DFT results

r²SCAN gives the (010) surface of CaZnGeO4 (Pnma) a surface energy of 1.11 J/m2.
r²SCAN+rVV10 gives the (0 0 1) face of Bi₄O₄Se₃ (No. 38) (remark: may be polar) a surface energy of 0.65 J/m2.
r²SCAN gives the (1 1 2) face of KAgAl₃ (No. 107) a surface energy of 0.65 J/m2.
r²SCAN+rVV10 predicts that the (01-13) surface of CsLa2SbS2 (P-3m1) has a surface energy of 0.52 J/m2.